Task: estimate the r2SCAN meta-GGA result for ScYO<sub>2</sub>Se (space group #11) (at 300 K).
Answer: frequency below which heat is carried (50%) 65 cm-1 and frequency below which heat is carried (90%) 229 cm-1

Q: What does r2SCAN meta-GGA give for Cd<sub>3</sub>Sc (space group #194)?
A: The electron phonon coupling lambda is 0.30, the three lowest branches share of lambda is 19 %, the superconducting temperature is 0.00 K, the superconducting temperature anisotropic is 0.00 K, the Sommerfeld coefficient with phonon enhancement is 6.6 mJ/(K² mol of formula units) and the states of both spins at Fermi level is 0.54 per eV per atom.